[rev-vdW-DF2] CH3C(C)(CH3)NH2* on W(110) (remark: this method missed its lab check): formation energy (against CH4(g), NH3(g) and H2(g)) = 1.26 eV
[RPBE-D3//r2SCAN+rVV10] O2 adsorbed on fluorinated rutile GeO2(110), with 5.6 terminal F and 5.6 bridging F per nm², coverage 0.93 per nm², intact (remark: not checked against measurements; depends on the slab's thickness): adsorption energy (negative if bound) = -0.08 eV
[ωB97M-V/C-PCM//B3LYP-D4] aqueous cleavage of the Si-O bond of Si(CH3)2-O in the ring Si(CH3)2O(SiH2O)3 (a cluster model of a low-k organosilicate) by water (helped by H3PO4), 3 further explicit waters, etchant at 1 mol/L, direct path with no adduct (remark: this method missed its lab check): Gibbs energy barrier at 25 °C (largest rise from the reactants or any minimum reached first) = 112.3 kJ/mol, log10 of the Eyring rate per bond in s⁻¹ (25 °C, 1 mol/L of etchant) = -6.9
[rev-vdW-DF2] reaction Sc(CH3C(O)CHC(CH2)O)(acac)2* → Sc(acac)2* + CH3C(O)CHC(CH2)O* on Sc/Si-terminated ScSi(010) (axes c < a < b), acac: acetylacetonate (remark: this method missed its lab check; the saddle has no imaginary mode on a rigid slab): activation barrier from the adsorbed reactant = 0.80 eV
[LAK on r2SCAN geometries] amorphous In-Ga oxide (In:Ga = 1:1), O atom (bonded to 2 In and 1 Ga at 1.81 to 2.17 Å) (the higher in coupling of 2 such), defect-free, quenched sample 7 (remark: such values missed their lab check; a learned potential made the glass): quadrupole coupling C_Q of ¹⁷O = 5.02 MHz
[PBEsol ΔSCF on r2SCAN+rVV10 geometries] pristine monoclinic ZrO2(-111), C atom (bonded to 3 F and C) of intact adsorbed CF3COOH, coverage 0.75 per nm² (remark: its lab check passed, but had no case like this; at best metastable, as a reacted form is lower; a bond of the surface opens): core-level C 1s binding energy (from the vacuum level of the adsorbate-free surface, calibrated to one measured line) = 296.74 eV
[HSE06] N3≡Si• dangling bond near the Si3N4/GaN(1-100) interface, 5.0 Å into the amorphous Si3N4 from interface 2 (remark: one site in one model; this method missed its lab check): effective correlation energy U (charge 0) = -0.18 eV
[GGA-PBEsol] Mo substituting on the Al site at the (211) twin interface in the θ phase CuAl2, one solute atom per 0.74 nm² (remark: not checked against measurements): Rice-Wang change in the work of separation per solute atom (negative if embrittling) (solute at its most stable site on either fracture surface) = 0.68 eV